Calculated properties

compound  case  theory  remark  result
hydrogen-modified silicon (100) (starting surface: clean, p(2×2) asymmetric dimers, amount added: 10.2 atoms/nm²)  recoil ejection of SiH2 from the surface, kick along the outward normal to the group SiH2 as a whole, which has 2 Si-Si bonds to the surface and whose Si lies 1.27 Å below the highest atom, 1.18 nm² cell at 0 K, one trajectory after a recoil of 6.548 eV  r²SCAN molecular dynamics  -  potential energy gain after 8.41 fs 0.92 eV; potential energy gain after 18.07 fs 2.57 eV; potential energy gain after 29.02 fs 3.97 eV; potential energy gain after 45.3 fs 5.22 eV; potential energy gain after 73.9 fs 5.78 eV; potential energy gain after 124.5 fs 5.75 eV
(110)-oriented tungsten with 7.1 × 10¹⁴ oxygen atoms/cm² added to its bare surface  recoil ejection of O from the surface, kick along the outward normal to the O atom, which has 3 O-W bonds to the surface and is outermost, 0.85 nm² cell at 0 K, one trajectory after a recoil of 7.773 eV  r²SCAN molecular dynamics  -  potential energy gain after 5.77 fs 1.75 eV; potential energy gain after 12.93 fs 4.58 eV; potential energy gain after 23.18 fs 6.11 eV; potential energy gain after 34.53 fs 6.70 eV; potential energy gain after 51.78 fs 7.04 eV
clean m-HfO2(-111)  one impact of a neutral 25 eV Ar atom, incident along the normal, on a line that passes 0.83 Å from O 1.0 Å below the top and 1.46 Å from Hf 1.5 Å below the top, slab at 0 K, depths below the host's highest atom, negative above it  r²SCAN molecular dynamics  one trajectory, not a mean  potential energy gain after 207.8 fs 12.24 eV
rearranged form of amorphous SiO2 with OH  recoil ejection of O from the surface, kick along the outward normal to the O atom, which has 2 O-Si bonds to the surface and lies 1.59 Å below the highest atom, 1.45 nm² cell at 0 K, one trajectory after a recoil of 12.58 eV  r²SCAN molecular dynamics  a learned potential made the glass  potential energy gain after 56.79 fs 10.29 eV; potential energy gain after 68.79 fs 9.98 eV; potential energy gain after 82.29 fs 9.89 eV; potential energy gain after 94.29 fs 9.59 eV
uncovered Pt(111) substrate  one impact of a neutral 14.3 eV Xe atom, incident at 45° from the normal, on a line that passes 0.97 Å from Pt at the top and 1.34 Å from Pt at the top, slab at 0 K, depths below the host's highest atom, negative above it  r²SCAN molecular dynamics  one trajectory, not a mean  potential energy gain after 1.3 fs -0.07 eV; potential energy gain after 16.5 fs -0.11 eV; potential energy gain after 30.6 fs -0.13 eV; potential energy gain after 44.7 fs -0.02 eV; potential energy gain after 59 fs 0.59 eV; potential energy gain after 73.8 fs 2.08 eV